crystal	symmetry	case	theory	remark	result
La4AsTe3	I4/mmm	Cl substituting for Te (site 1 of 2), 8.33% Cl	TASK	-	N(E) within ~0.4 eV of E_F 0.509 states/eV per atom
trigonal SrCaPt8B2	#162	-	HSEsol	-	N(E) within ~0.4 eV of E_F 0.372 states/eV per atom
trigonal Ti6CO2	#162	N_O center, 1 in 6	DFT-LDA	-	N(E) within ~0.4 eV of E_F 0.866 states/eV per atom
monoclinic Mg3Sc5MnSi6	#12	far pair	DFT-LDA	-	N(E) within ~0.4 eV of E_F 0.447 states/eV per atom; spin polarization near the Fermi level 5.65 %; net spin magnetisation per cell 7.052 μ_B; largest atomic spin magnetic moment 3.872 μ_B
monoclinic disilicon carbide	#8	N_C center (site 3 of 4), 8.33% N	DFT (PBEsol)	-	N(E) within ~0.4 eV of E_F 0.161 states/eV per atom
tetragonal SrPtAl6	#123	Pt_Al⁰ center (5-fold site), 32-atom cell	v2-sregTM	-	N(E) within ~0.4 eV of E_F 0.325 states/eV per atom
hexagonal Ti3Se4	#176	-	GFN1-xTB (tight binding)	doubtful: it relaxed to a cell whose proportions differ from the given one's by over 8%	N(E) within ~0.4 eV of E_F 2.861 states/eV per atom
Au4ZnGe	Fddd	-	HSE06 hybrid DFT	-	N(E) within ~0.4 eV of E_F 0.306 states/eV per atom